DFT results

As measured, Sr2Nb2O7 (Cmc21) has a band gap of 3.9 eV (layered perovskite). With HSE06, we obtain for Sr2Nb2O7 (Cmc21) a calculated least direct gap of 4.41 eV. With HSE06, we obtain for BeZn2P2 (I-42d) a calculated least direct gap of 1.60 eV, a density of 3.98 g/cm³ and an energy above competing phases of 67 meV/atom. Calculations on Rb2PdTe2 (Immm, orthorhombic) with r²SCAN+rVV10 yield a calculated least direct gap of 1.42 eV. With HSE06, we obtain for Ga4SnTeSe3 (Pnma) a calculated least direct gap of 1.83 eV. In the lab, Cu2HgGeS4 (high-temperature orthorhombic, Pmn21) shows a band gap of 1.6 eV. Calculations on stannite Cu2HgGeS4 (I-42m, tetragonal) with HSE06 yield a calculated least direct gap of 1.09 eV. With HSE06, we obtain for KTa4O9F3 (P213) a calculated least direct gap of 5.65 eV. Calculations on LiSr2AgH6 (Fm-3m, cubic) with HSE06 yield a calculated least direct gap of 1.54 eV. With r²SCAN+rVV10, we obtain for BaSrTiO4 (I4mm) a calculated least direct gap of 2.51 eV. Calculations on YBr3(ClO2)2 (P2/c, monoclinic) with r²SCAN+rVV10 yield a calculated least direct gap of 1.47 eV. With HSE06, we obtain for Ba2LuSbS2 (I4/mmm, tetragonal) a calculated least direct gap of 0.59 eV. With HSE06, we obtain for ZnAlAsSe (Pmm2, orthorhombic) a calculated least direct gap of 1.85 eV, a density of 4.43 g/cm³ and an energy above competing phases of 48 meV/atom. With r²SCAN+rVV10, we obtain for CdGe2S4 (I-4, tetragonal) a calculated least direct gap of 2.16 eV. With HSE06, we obtain for KVTeO6 (Pnma) a calculated least direct gap of 3.64 eV and a calculated band gap with spin-orbit coupling of 3.48 eV. With HSE06, we obtain for Na2Ni3S4 (Fmmm) a calculated least direct gap of 1.97 eV. In experiments on ZnSiO3 (R-3), the density is 5.253 g/cm³ (ilmenite, X-ray density, powder X-ray diffraction). Calculations on ilmenite-type zinc metasilicate with HSE06 yield a calculated least direct gap of 6.15 eV, a density of 5.24 g/cm³ and an energy above competing phases of 142 meV/atom. With HSE06, we obtain for Rb2PdSe2 (Immm) a calculated least direct gap of 2.48 eV.